Calculated properties

Within DFT (r2SCAN), a neutral Se vacancy defect (Vac_Se) (next to 1 Al and 2 In) in AgIn₄AlSe₈ (P4̄2m) (supercell size: 28 atoms, reference: pure elements) is found to have an E_f of 2.37 eV.
Within r²SCAN+SOC, the V₃Mo (010) surface (Cmcm) (film thickness 8.4 Å) is found to have an average DOS within approximately ±0.2 eV of the Fermi level of 1.242 states/eV per atom.
Zr₆AuAg (I4/mmm) was studied in EAM (force field) (remark: without LO-TO splitting), where its highest optical phonon frequency at Γ equals 192 cm^-1.
Within MACE-MPA-0 (machine-learned potential), V₄In₂CN (P3̄m1) is found to have a mean atomic volume of 13.2 Å³/atom.
Within DFT (PBEsol), neutral H at an interstitial site (Hᵢ) in YCoSb₂ (P4/nmm) (supercell size: 32 atoms, reference: pure elements) is found to have an E_f of 0.25 eV.
A neutral Zn vacancy defect (Vac_Zn) in Mn₂ZnC (P6₃/mmc) (32-atom supercell) was studied in DFT (r2SCAN), where its mean outward NN displacement Δr around the defect equals -0.001 Å and its largest displacement of a host atom equals 0.026 Å.
the Ba₂BiNbO₆ (010) surface (C2/m) (film thickness 6.0 Å) was studied in DFT-LDA, where its electron affinity equals 2.16 eV.
S substituting for Te in CdHg2Se2Te (Cm) (1 in 6) was studied in hybrid DFT (HSE06), where its substitution energy E_sub equals -0.04 eV.